Computed values

crystal; system; theory; remark; ΔH(298 K) relative to separated reactants [kJ mol⁻¹]
the product complex of the gas-phase reaction Ru(cyclo[CHCHCHCHN])(EtCp) + Si(O)(OSiH3)3 → Ru(cyclo[C(CHCH3)CHCHCHCH])(cyclo[CHCHCHCHN]) + Si(OH)(OSiH3)3; "doublet; second reactant: a molecular model of a non-bridging oxygen, which is an Si-O radical; surface modeled: silica"; PBE0-D3(BJ)//ωB97X-D3(BJ); not checked against measurements; -197.8
an intermediate of the gas-phase ligand exchange Rh(hfac)(CO)2 + AlCl3 → RhCl(CO)2 + Al(hfac)Cl2; "singlet, with both the old and the new bonds; hfac: hexafluoroacetylacetonate"; PBE0-D3(BJ)//ωB97X-D3(BJ); not checked against measurements; -104.0
TiBr₄···CH₃CH₂OH precursor complex on the gas-phase protolysis pathway to Ti(CH₃CH₂O)Br₃ + HBr; singlet; PW6B95-D3(BJ)//ωB97X-D3(BJ); not checked against measurements; -48.4
the product complex of the gas-phase ligand exchange Pt(acac)2 + SiCl4 → Pt(acac)Cl + SiCl3OC(CH3)(CHC(CH3)(O)); "singlet; acac: acetylacetonate"; ωB97M-V//ωB97X-D3(BJ); not checked against measurements; -26.2
the product complex of the gas-phase protolysis Cu(hfac)(cod) + HI → Cu(cod)I + Hhfac; "singlet; Hhfac: hexafluoroacetylacetone (enol), cod: 1,5-cyclooctadiene, hfac: hexafluoroacetylacetonate"; PBE0-D3(BJ)//ωB97X-D3(BJ); not checked against measurements; -52.2
the reactant complex of the gas-phase ligand exchange PtF6 + SiH3N(CH3)2 → Pt(N(CH3)2)F5 + SiH3F; triplet; r2SCAN-D4//ωB97X-D3(BJ); "not checked against measurements; strong spin-orbit coupling is left out"; -213.0
product complex of the gas-phase reaction Ta(N(CH3)2)5 + SiH3OH → Ta(N(CH3)2)4(OSiH3) + HN(CH3)2; "singlet; second reactant: a molecular model of a lone silanol, in its smallest model; surface modeled: silica"; PW6B95-D3(BJ)//ωB97X-D3(BJ); not checked against measurements; -132.8
intermediate in the formation of PtF₅I and HF from PtF₆ and HI by vapor-phase protonolysis; triplet, whose only reacting bonds are the old Pt-F and the new H-F; PW6B95-D3(BJ)//ωB97X-D3(BJ); "not checked against measurements; strong spin-orbit coupling is left out"; -246.1
intermediate of the gas-phase ligand exchange Pt(CH2CHCH2)2 + SiH3N(CH3)2 → Pt(CH2CHCH2)(N(CH3)2) + SiH3CH2CHCH2; singlet, with both the old and the new bonds; PBE0-D3(BJ)//ωB97X-D3(BJ); not checked against measurements; 41.2
precursor complex for gas-phase protolysis, Hf(N(CH₃)₂)4 + H₂O₂ → Hf(N(CH₃)₂)3(OOH) + HN(CH₃)₂; singlet; ωB97M-V//ωB97X-D3(BJ); not checked against measurements; -51.7
gas-phase SnHCl···BH₃ adduct formed prior to ligand exchange to SnH₂ and BH₂Cl; singlet; PBE0-D3(BJ)//ωB97X-D3(BJ); not checked against measurements; -163.3
gas-phase InF₃···Ga(CH₃)₃ adduct formed prior to ligand exchange to In(CH₃)F₂ and Ga(CH₃)₂F; singlet; PBE0-D3(BJ)//ωB97X-D3(BJ); not checked against measurements; -65.2